Calculated properties

Compound & System & Functional & Gain in potential energy (at 3.61 fs) [eV] & Gain in potential energy (at 7.53 fs) [eV] & Gain in potential energy (at 11.42 fs) [eV] & Gain in potential energy (at 17.45 fs) [eV] & Gain in potential energy (at 24.92 fs) [eV] & Gain in potential energy (at 35.44 fs) [eV] \\
\hline
fluorinated monoclinic HfO₂(1̄11) surface with 18.3 F atoms per nm² & recoil ejection of O from the surface, O atom 2.94 Å below the topmost atom, with 4 O-Hf bonds to the surface, 18.95 eV recoil along the outward surface normal, 1.31 nm² cell, 0 K, single trajectory & r²SCAN molecular dynamics & 1.59 & 5.62 & 9.23 & 9.95 & 10.55 & 13.40 \\